r²SCAN+rVV10 gives single Re atom on freestanding 1H-MoS2 monolayer with two adjacent S column vacancies (four S atoms missing) (at its landing site) a Bader charge on the Re atom of -0.01 e, a local magnetic moment on the Re atom from Hirshfeld partitioning of 0.26 μ_B, a total magnetization of 1 μ_B, a shortest rhenium–molybdenum distance of 2.31 Å and a shortest rhenium–sulfur distance of 2.43 Å.
HSE06 (partly with r²SCAN force constants) + T-matrix and Boltzmann transport gives a H_{N} center in aluminium nitride (direction-averaged, neutral vacancy-interstitial-type complex with hydrogen off-center, concentration 1x10^20 cm^-3) (remark: the same calculation in r2SCAN missed its lab check) a κ_lat at 300 K with the defects modeled as pure mass disorder of 321 W/m·K and a κ_lat at 300 K with the defect modeled as a pure force-constant perturbation of 132 W/m·K.
PBEsol+SOC + Landauer transport gives the Si-terminated fluorite CoSi2(111) / C11b WSi2(110) junction (listed from the bottom up, matched at 4:3 surface cells, strained by up to 2.3%, close-packed rows parallel) (remark: the same calculation in r2SCAN missed its lab check on sharp joins of pure metals; an idealized interface; sensitive to the cell, as the crystal has few channels) an area-specific resistance of 11.8 fΩ m², an avg. electron reflectance as seen from the bottom CoSi2 side of 92.4 %, a R̄ (incident from the upper WSi2) of 54.1 % and a ballistic Landauer conductance per unit area of 0.06211 ×10¹⁵ S/m².
rev-vdW-DF2 predicts that free-standing 1T-SnSe2 monolayer with Se at the Sn site (remark: one charge is never the lowest in HSE06 (negative U); such values missed their lab check) has an E(+1/0) - E_VBM of -0.76 eV, an E_CBM - E(+1/0) of 1.47 eV and an ε(+1/0) vs. vacuum of -6.93 eV.
transition-state theory on ωB97M-V//r²SCAN+rVV10 predicts that the reaction [C4H7O2]* + MoO2Cl2 → Cl* + [C4H7O2]MoO2Cl at a full inhibitor layer of butanoic acid (bound by nPrCOOH + NH2* → C4H7O2* + NH3; 4.3 per nm²), less one molecule per cell, on amorphous Si3N4, surface groups: 4.3 NH2/nm² + 4.3 NH/nm² (A = 1.16 nm², P = 10 Pa) (remark: not checked against measurements; an unconfirmed saddle; its edge-sharing tetrahedra may be unusually reactive; one patch of a glass that a learned potential made; the slab has a lower form; with estimated vibrations) has a base-10 logarithm of the unimolecular rate constant from the adsorbed state in s⁻¹ at 400 °C of 0.3.
HSE06 ΔSCF on r²SCAN+rVV10 geometries gives a C atom (in CH3; bonded to 3 H, and to O of the surface) of reacted CH2 (turned into CH3 (with H from the slab, on O)) on α-cristobalite SiO2(101) slab with single (Q3) silanols at a coverage of 4.9 nm⁻² (at a coverage of 0.61/nm²) (remark: its lab check passed, but had no case like this; other products may be lower) a C 1s binding energy (referenced to the vacuum level of the adsorbate-free surface, calibrated to one measured line) of 292.41 eV.
ωB97X-D3(BJ) gives gaseous NbCl5(CO)⁻ (doublet, anion of: carbonylpentachloroniobium) a zero-point energy correction of 0.371 eV, a lowest harmonic vibrational wavenumber of 52 cm⁻¹ and a highest harmonic vibrational frequency of 2227 cm⁻¹.
r²SCAN+rVV10//rev-vdW-DF2 gives the reaction Mo(PhEt)2* → Mo(cyclo[C(CHCH3)CHCHCHCHCH])(PhEt)* + H* on Mo(110) precovered with 4.6 H per nm² (1.75 nm² cell, PhEt: ethylbenzene) (remark: the same calculation in rev-vdW-DF2 missed its lab check on clean surfaces' barriers; any barrier to entering the layer is left out) a transition-state energy relative to the gas-phase reactant of -2.02 eV.
PBEsol + Landauer transport gives the (11-25)[1-100] symmetric tilt grain boundary in hcp Ru (remark: the same calculation in r2SCAN missed its lab check) an area-specific resistance of 0.641 fΩ m², an electron reflection coefficient R (mean) of 53.0 % and a ballistic Landauer conductance per unit area of 0.8260 ×10¹⁵ S/m².
transition-state theory on r²SCAN+rVV10 gives the reaction Ru(EtCp)2 → C14H17Ru* + H* (by C-H scission, on the surface's metal atoms; Ru(EtCp)2 = bis(ethylcyclopentadienyl)ruthenium) at a full inhibitor layer of aniline (bound by aniline → C6H6N* + ½ H2; 4.5 per nm²) on pristine (100) surface of TiN (A = 1.78 nm², P = 10 Pa) (remark: not checked against measurements; from a constrained structure, not a true saddle; with estimated vibrations) an Arrhenius activation energy Ea with the adsorbed state as initial state, T = 250 °C of 2.83 eV, a log10 of the prefactor of the reaction from the adsorbed state in s⁻¹ at 250 °C of 13.5, a base-10 logarithm of the unimolecular rate constant from the adsorbed state in s⁻¹ at 250 °C of -13.8 and a log10 γ (γ = reaction probability per collision) at 250 °C of -27.4.
r²SCAN-D4//PBE0-D3(BJ) gives the gas-phase reaction ZrCl3(NC4H8) → ZrCl3 + NC4H8 (NC4H8: pyrrolidino) (remark: not checked against measurements) a bond dissociation enthalpy at 298 K of 351.6 kJ mol⁻¹.
PBE0-D3(BJ) predicts that the gas-phase reaction SnEt2 → SnEt + Et has a r(Sn-C), leaving ligand, reactant geometry of 2.199 Å, a Wiberg-Mayer bond order to the leaving group (total) of 0.92, a reciprocal of the compliance constant of the bond that breaks of 173 N/m, a Σq_Bader over the atoms of the leaving ligand, reactant state of -0.43 e and a non-ZPE-corrected dissociation energy to fragments in their unrelaxed geometries of 261 kJ mol⁻¹.